First-principles data

O vacancy with added H near the amorphous HfO2/amorphous In2O3 interface, 0.0 Å from interface 1 on the amorphous HfO2 side
functional: r2SCAN
remark: one site in one model; shallow levels aren't counted; the passivant doesn't stay bonded at the defect; includes a wider rearrangement of the stack; its depth differs with its charge
stable charge across the gap of amorphous In2O3: 3 e